* Ti₂CO(110) (I4₁/amd), t_film = 4.5 Å: HSE work function Φ 3.08 eV
* Ta2PdAl3 (P63/mmc), (10-10) surface, 8.9 Å film: r²SCAN average distance from each atom to its closest neighbor 2.602 Å, extent of the slab's atomic coordinates along the surface normal 7.798 Å, minimum interatomic distance 2.400 Å
* ordered In₀.₅Al₀.₅As₀.₂₅Sb₀.₇₅ (P4̄m2), point defect V_{Al} (q = 0), calculated in a cell of 32 atoms: HSE theoretical widest DOS gap near the Fermi level EF 0.566 eV, theoretical occupied-unoccupied gap 0.000 eV
* Ca3VN3 (Cmcm), (001) surface, 7.5 Å film: LDA (remark: doubtful: it includes the strain energy of another functional's geometry) γ_surf 1.16 J/m^2
* Hf₂Pd (Fd3̄m): LDA density of electronic states g(E) within roughly 0.4 eV on either side of the Fermi level 1.119 states/eV per atom
* Nb₄InC₂P(112̄0) (P6̄m2), t_film = 8.0 Å: HSE work function Φ 3.76 eV
* ordered Mg₀.₅Hg₀.₅S(010) (Pna2₁), t_film = 4.1 Å: HSE12s valence band maximum below the vacuum level 6.87 eV
* D022 WNi₃: HISS+SOC density of electronic states g(E) within roughly 0.2 eV on either side of the Fermi level 0.452 states/eV per atom, mean Fermi velocity ⟨vF⟩ 4.178 10⁵ m/s
* MoCo (Pmma): r²SCAN volume per atom 12.7 Å^3/atom
* ordered Ba₀.₅Sr₀.₅PdPb₃ (Amm2): MACE-MPA-0 (machine-learned potential) E_form -0.40 eV atom⁻¹
* Sc3In3Ga2N8 (C2/m), neutral In-on-Sc antisite (site 2 of 2), 48-atom cell: evGW0@r2SCAN theoretical widest DOS gap near the Fermi level EF 2.187 eV, theoretical occupied-unoccupied gap 2.187 eV
* Ga₃P₂As (C2/m), point defect V_{P} (q = 0) (next to 1 As and 3 Ga), 36-atom simulation cell, with respect to the elemental phases: WC (remark: doubtful: it includes the strain energy of another functional's geometry) formation energy 2.10 eV